First-principles data

- CoGa2TeO6 in C2/c: r²SCAN+U cell volume per atom 12.1 Å3/atom
- TlCoF3 in Pm-3m: r²SCAN+U C11 135 GPa, C12 60.4 GPa, C44 33.9 GPa
- Tl3InBr4 in I4/mmm: r²SCAN+rVV10 shifted to the HSE06 gap calculated optical absorption onset relative to Eg 0.08 eV, lowest photon energy with direct absorption coefficient α_dir ≥ 10 μm⁻¹ 3.34 eV, α_direct at λ = 589 nm 1.2 per μm, theoretical maximum power conversion efficiency of a 0.5 μm thick solar cell from direct absorption 19.5 %
- Zr9Mo4Si in P63/mmc: DFT (r2SCAN) Zr 4d partial density of states at the Fermi level per eV per Zr atom 0.66, Mo 4d partial density of states at the Fermi level per eV per Mo atom 0.68, Si 3p partial density of states at the Fermi level per eV per Si atom 0.32
- NbV2Pd8 in C2/m: DFT (r2SCAN) worst-axis ρ0λ 27.5 ×10⁻¹⁶ Ω m²
- TlCu2AsBr6 in R-3: r²SCAN+rVV10 electron DOS mass mde 0.68 mₑ, conduction-band effective DOS at room temperature 1.4e+19 cm^-3, ΔE to next CB 0.25 eV, effective hole mass 4.4 mₑ, effective hole mass for density of states calculations 15 mₑ, effective density of states in the valence band at room temperature 1.5e+21 cm^-3
- Ti3Ni2Cu in Cmmm: DFT (r2SCAN) formation enthalpy -0.24 eV per atom
- Li2CeYSe4 in P2/m: DFT (r2SCAN) separation of the two highest valence bands in the VBM spin channel 1.35 eV, energy offset to the valence-band maximum of the other spin channel 1.38 eV
- KLaHgSe3 in Cmcm: r²SCAN+rVV10 cell volume per atom 30.0 Å3/atom
- Mn2Nb3VO12 in Pc: r²SCAN+U shortest V–O bond length 1.66 Å, shortest Nb–O bond length 1.80 Å, shortest Mn–O bond length 2.11 Å
- Cs2CeScSe4 in P-3m1: r²SCAN+rVV10 electron eff. mass (ab plane) 0.71 mₑ, electron effective mass along the c axis 0.94 mₑ
- NbV2Sn in P4/mmm, 119Sn Mössbauer spectrum: DFT (r2SCAN) isomer shift at Sn nuclei (CaSnO3 or SnO2 standard) 1.42 mm/s, Mössbauer quadrupole splitting of tin -0.60 mm/s, Vzz(Sn) 7.22 ×10²¹ V/m², ηQ(Sn) 0.00